First-principles data

Crystal, Space group, Case, Method, Remark, Result
Hg6S2Se3Te, Pm, -, PET-MAD-S 1.6 (machine-learned potential), without LO-TO splitting, highest zone-center phonon frequency 241 cm⁻¹
tungsten diarsenide, Cmc2₁, -, r²SCAN, -, calculated band gap 0.00 eV
LiMgIr₄Sn₄, Pmm2, -0.75% isotropic strain within the (001) plane, mTASK, -, density of states within about 0.2 eV of the Fermi level 0.346 states/eV per atom
Nb₂Mo₃, R-3m, -, HSE03, -, volume 16.3 Å³ per atom